Calculated properties

Calculations on the reaction triazole* → triazole at a full inhibitor layer of 1,2,4-triazole (bound by triazole + OH* → C2H2N3* + H2O; 2.7 per nm²) on amorphous Al2O3 with 7.2 OH per nm² (1.11 nm² cell) with r2SCAN+rVV10 (remark: one patch of a glass that a learned potential made; the saddle may be that of another motion; the slab has a lower form) yield a N-Al distance at the transition state (a bond that the reaction breaks) of 3.12 Å, a lower bound on the transition state's imaginary frequency of 76 cm-1 and a zero-point correction to the activation barrier of -0.02 eV.